Crystal & System & Method & Remark & Result \\
\hline
reaction Ru(dmbd)(CO)2* → Ru(CO)2* + dmbd* on Al/Ru-terminated RuAl(110) & dmbd: 2,3-dimethylbutadiene & optB88-vdW//rev-vdW-DF2 & this method puts whole depositions too far uphill & ΔE_r (each adsorbed species calculated separately) -0.18 eV \\
reaction Rh(cyclo[CCH2CH2CHCHCH2CH2CH])* → Rh* + cyclo[CCH2CH2CHCHCH2CH2CH]* on Rh(211) precovered with 15.0 O per nm² & 1.07 nm² cell & rev-vdW-DF2 & this method puts whole depositions too far uphill; the surface itself rearranges; the layer rearranges into a higher form than its reference, and a lower one may exist; the search may have missed a lower arrangement of the layer & ΔE_r (each adsorbed species calculated separately) 0.54 eV \\
decomposition of adsorbed AlCl to Al and Cl adatoms over aluminum-terminated NiAl(100) & - & RPBE//rev-vdW-DF2 & this method puts whole depositions too far uphill & ΔE_r (each adsorbed species calculated separately) -0.03 eV \\
adsorbed CH3CHCH2N(CH3)CH3 → adsorbed CH3CHCHN(CH3)CH3 + adsorbed H on θ-CuAl2(101) with Al/Cu termination & - & RPBE//rev-vdW-DF2 & not checked against measurements & ΔE_r (each adsorbed species calculated separately) 0.21 eV \\
α-cristobalite SiO2(101) with 4.9 NH2 per nm² & etch step (*O)SiF3 + HCl(g) → *OH + SiClF3(g) (HCl breaking the last Si-O back bond; once the site has reacted with 2 HF), 1.63 nm² cell & RPBE//r2SCAN+rVV10 & not checked against measurements; the surface is metastable, as it has a lower form & overall reaction energy (isolated reactants to isolated products) 0.23 eV; reaction energy from separated reactants to separated products at the most favorable site found 0.03 eV; final-state energy relative to the separated reactants (products still adsorbed) 0.47 eV \\
the reaction Al(CH3CH(CH2)CH3)2(iPr-amd)* → Al(CH3CH(CH2)CH3)(iPr-amd)* + CH3CH(CH2)CH3* on Al-terminated Ni2Al3(10-11) & iPr-amd: N,N'-diisopropylacetamidinate & RPBE//rev-vdW-DF2 & this method puts whole depositions too far uphill & ΔE_r (each adsorbed species calculated separately) -1.36 eV \\
otherwise H-covered Ge(001)-2×1 & reaction C(CH3)3* → H* + CH2C(CH3)2(g) (β-hydride elimination; the group's β H atom goes to the Ge atom that bore the alkyl) at the two atoms of one dimer (Ge-C(CH3)3 and Ge-H), 2.56 nm² cell & RPBE//r2SCAN+rVV10 & not checked against measurements & reaction energy ΔE_r to the isolated products 0.43 eV \\
Ta(CH3O)5(NH)* → Ta(CH3O)4(NH)* + CH3O* on TaN(10-11) (ε phase, N-term.) & - & rev-vdW-DF2 & this method puts whole depositions too far uphill & ΔE_r (each adsorbed species calculated separately) -1.38 eV \\
(110)-oriented silicon in which every top surface atom carries one H atom & etch step (*Si)Si(OH)3 + H2O(g) → *SiH + Si(OH)4(g) (H2O breaking the last Si-Si back bond; once the site has reacted with 2 H2O), 1.25 nm² cell & HSE06-D3(BJ)//r2SCAN+rVV10 with a ωB97M-V cluster correction & not checked against measurements; may include the relief of strain in an etched pit & overall reaction energy (isolated reactants to isolated products) -2.47 eV; final-state energy relative to the separated reactants (products still adsorbed) -2.87 eV; desorption energy of the gas-phase product 0.41 eV \\
Nb(110) whose terrace holds 0.8 Br atoms per nm² & etch step *NbBr2 + *Br → NbBr3(g) (the Nb is an adatom, and takes Br from the terrace), 1.23 nm² cell & RPBE//r2SCAN+rVV10 & not checked against measurements & energy change of the surface reaction up to the adsorbed products, without desorption 0.44 eV \\
bond-breaking step that turns adsorbed SiFCH3 into adsorbed SiCH3 plus fluorine adatom on Co/Si-terminated CoSi2(110) & - & RPBE//rev-vdW-DF2 & not checked against measurements & ΔE_r (each adsorbed species calculated separately) -0.23 eV \\
the reaction MoCp2Cl2* → MoCp2Cl* + Cl* on Mo(110) & - & rev-vdW-DF2 & this method puts whole depositions too far uphill; an adsorbate's ring lies on the surface, and has nearly left its metal & ΔE_r (each adsorbed species calculated separately) -3.29 eV \\
uncovered (010) surface of beta-phase Ga2O3 & etch step SF4(g) → F (on 2 Ga) + SF3 (on 1 O) (SF4 breaking its S-F bond), 1.37 nm² cell & RPBE//r2SCAN+rVV10 & not checked against measurements; the surface is metastable, as it has a lower form & energy change on forming the product from the separated reactants -1.04 eV \\
elementary step SiBr3CH3* → SiBr3* + CH3* over Mo/Si-terminated MoSi2(110) (tetragonal phase) & - & optB88-vdW//rev-vdW-DF2 & not checked against measurements & ΔE_r (each adsorbed species calculated separately) 0.54 eV \\
otherwise clean InP(110) & reaction H* + H* → H2(g) (recombinative desorption) at two bonded surface atoms (In-H and P-H), 1.47 nm² cell & RPBE//r2SCAN+rVV10 & not checked against measurements & reaction energy ΔE_r to the isolated products 0.00 eV; pre-desorption reaction energy (to adsorbed products) 0.04 eV; desorption energy of the gaseous product -0.05 eV \\
CH3CH2CH2CH3* dissociation to CH3CH2CH2CH2* + H* at the (100) surface of iridium & - & optB88-vdW//rev-vdW-DF2 & not checked against measurements & ΔE_r (each adsorbed species calculated separately) -0.29 eV \\